Simulation summary

gaseous CH3CH2NCH2 was studied in PBE0-D3(BJ), where its nearest-neighbor C-H distance equals 1.090 angstrom, its longest carbon-hydrogen bond length equals 1.10 angstrom, its nearest-neighbor C-N distance equals 1.260 angstrom, its longest carbon-nitrogen bond length equals 1.44 angstrom and its C-C distance equals 1.52 Å.